DFT results

Ti substituting for Si at the coincidence interface of Si-terminated CoSi2(111) with Ta-terminated WC-type TaN(0001) (most stable site, one solute atom per 0.86 nm², matched at 7:12 surface cells, rotated by 10.9°, TaN strained by -2.2% and -2.2%) was studied in r2SCAN (remark: an idealized interface, with no sites tried inside the TaN), where its r_min(Ti–Co) measured from the solute equals 2.34 angstrom, its r_min(Ti–Si) measured from the solute equals 2.65 angstrom, its atoms-in-molecules (AIM) charge of the Ti solute atom equals 1.42 e, its Hirshfeld magnetic moment of the Ti solute equals 0.00 μB and its Voronoi cell volume of the Ti solute equals 14.4 Å3.